Crystal & Symmetry & Case & Method & Remark & Result \\
\hline
beta-gallium(III) oxide & C2/m, No. 12 & interstitial lithium atom adjacent to lithium substituting for gallium, charge -1, on the Ga site with 6 O at 1.94 to 2.08 Å, atom: Li with 6 O at 1.83 to 2.37 Å and 1 Li at 2.16 Å, part of the defect & HSE06 ΔSCF on r2SCAN geometries & such values missed their lab check, which had only other elements & Li 1s BE shift referenced to the lithium-on-gallium defect with charge -2 0.79 eV \\
Si (silicon) & - & interstitial lithium atom adjacent to a substitutional platinum atom, charge +1, atom: Li with 9 Si at 2.44 to 2.73 Å and 1 Pt at 2.55 Å, part of the defect & HSE06 ΔSCF on r2SCAN geometries & such values missed their lab check, which had only other elements; the ground state's spin is unsure; one k-point can split like atoms by about 0.3 eV & ΔE$_B$(Li 1s) relative to Li_i (q = +1) -0.69 eV \\